Calculated properties

Mn5Co3B32 (No. 10) / DFT-r2SCAN / ΔEf -0.15 eV per atom
Mg2ReB4F (No. 166) / DFT-r2SCAN / net magnetic moment μ 0.00 μ_B/atom
Nb15O37 (No. 12) / DFT-r2SCAN / theoretical band gap 0.00 eV
Sr2Pa2O7 (No. 4) / DFT-HSE06 / theoretical band gap 4.38 eV
copper indium diselenide (No. 10) / r2SCAN+rVV10 / weighted surface energy γ̄ (Wulff shape) 0.28 J m⁻² / fractional area of the dominant set of symmetry-equivalent faces on the Wulff polyhedron 51 % / equilibrium crystal shape (ECS) flatness 1.77 / Wulff shape elongation 1.68 / particle sphericity from the Wulff construction 0.76 / formation energy of a 5 nm nanoparticle -0.381 eV per atom
MgIrZn (No. 74) / DFT-r2SCAN / volumetric mass density 9.96 g/cm3 / energy relative to competing phases -7 meV atom⁻¹ / E_coh per atom 3.82 eV per atom / DOS(EF) 0.44 per eV per atom
EuAg15BeAl7B8O32 (No. 1) / DFT-r2SCAN (remark: the magnetic order is undecided) / highest magnetic moment on any atom 6.48 Bohr magnetons / μ0M 0.11 T / energy change from FM to the most stable non-FM ordering 0.0 meV per magnetic atom
RuW2O6 (No. 136) / DFT-r2SCAN / ΔEf -1.86 eV per atom
NiIn16Sn16O55 (P-43m) / DFT-r2SCAN / theoretical band gap 1.31 eV
(1 0 -1) (NH4)3MgZn4Ga2F15 surface (No. 5) / DFT-r2SCAN / γ_surf 0.37 J m⁻²
ErCo3Si2 (No. 12) / DFT-r2SCAN / ΔEf -0.57 eV per atom
Sr3Al2O5Te (P4/mmm) / DFT-r2SCAN / ε∞ (r2SCAN) 4.45